DFT results

| compound | case | theory | remark | result |
|---|---|---|---|---|
| zinc oxide | vanadium dopant on a Zn site, N_defect = 1e20 cm^-3, charge state +3, free-carrier scattering omitted | PBEsol (partly with r²SCAN force constants) + T-matrix and Boltzmann transport | the same calculation in r2SCAN missed its lab check on dopants that give free carriers; the defect's scattering is probably a little low | mode-averaged phonon-defect scattering rate at 1.5 THz with only the interatomic force constants (IFCs) perturbed 5.1 ns⁻¹; mode-averaged phonon-defect scattering rate at 2 THz with only the interatomic force constants (IFCs) perturbed 26 ns⁻¹; mode-averaged phonon-defect scattering rate at 3 THz with only the interatomic force constants (IFCs) perturbed 120 ns⁻¹; mode-averaged phonon-defect scattering rate at 4 THz with only the interatomic force constants (IFCs) perturbed 100 ns⁻¹ |
| gallium nitride | Cu interstitial defect (Cu_i), N_defect = 1e20 cm^-3, charge state +1, free-carrier scattering omitted | PBEsol (partly with r²SCAN force constants) + T-matrix and Boltzmann transport | the same calculation in r2SCAN missed its lab check on dopants that give free carriers; the defect's scattering is probably a little low | mode-averaged phonon-defect scattering rate at 1 THz with only the interatomic force constants (IFCs) perturbed 0.033 ns⁻¹; mode-averaged phonon-defect scattering rate at 1.5 THz with only the interatomic force constants (IFCs) perturbed 0.21 ns⁻¹; mode-averaged phonon-defect scattering rate at 2 THz with only the interatomic force constants (IFCs) perturbed 0.88 ns⁻¹; mode-averaged phonon-defect scattering rate at 3 THz with only the interatomic force constants (IFCs) perturbed 8.7 ns⁻¹; mode-averaged phonon-defect scattering rate at 4 THz with only the interatomic force constants (IFCs) perturbed 70 ns⁻¹; mode-averaged phonon-defect scattering rate at 6 THz with only the interatomic force constants (IFCs) perturbed 92 ns⁻¹ |
| magnesium oxide | C dopant on an O site (CO), N_defect = 1e20 cm^-3, charge state -2, free-carrier scattering omitted | r²SCAN + T-matrix and Boltzmann transport | this method missed its lab check on dopants that give free carriers; the defect's scattering is probably a little low | mode-averaged phonon-defect scattering rate at 2 THz with only the interatomic force constants (IFCs) perturbed 0.091 ns⁻¹; mode-averaged phonon-defect scattering rate at 3 THz with only the interatomic force constants (IFCs) perturbed 0.56 ns⁻¹; mode-averaged phonon-defect scattering rate at 4 THz with only the interatomic force constants (IFCs) perturbed 3.0 ns⁻¹; mode-averaged phonon-defect scattering rate at 6 THz with only the interatomic force constants (IFCs) perturbed 48 ns⁻¹; mode-averaged phonon-defect scattering rate at 8 THz with only the interatomic force constants (IFCs) perturbed 160 ns⁻¹; mode-averaged phonon-defect scattering rate at 12 THz with only the interatomic force constants (IFCs) perturbed 160 ns⁻¹ |
| c-boron nitride | Sb dopant on a B site (SbB), N_defect = 1e20 cm^-3, charge state +2, free-carrier scattering omitted | r²SCAN + T-matrix and Boltzmann transport | this method missed its lab check on dopants that give free carriers; the defect's scattering is probably a little low | mode-averaged phonon-defect scattering rate at 3 THz with only the interatomic force constants (IFCs) perturbed 0.17 ns⁻¹; mode-averaged phonon-defect scattering rate at 4 THz with only the interatomic force constants (IFCs) perturbed 0.58 ns⁻¹; mode-averaged phonon-defect scattering rate at 6 THz with only the interatomic force constants (IFCs) perturbed 3.6 ns⁻¹; mode-averaged phonon-defect scattering rate at 8 THz with only the interatomic force constants (IFCs) perturbed 15 ns⁻¹; mode-averaged phonon-defect scattering rate at 12 THz with only the interatomic force constants (IFCs) perturbed 160 ns⁻¹; mode-averaged phonon-defect scattering rate at 16 THz with only the interatomic force constants (IFCs) perturbed 130 ns⁻¹ |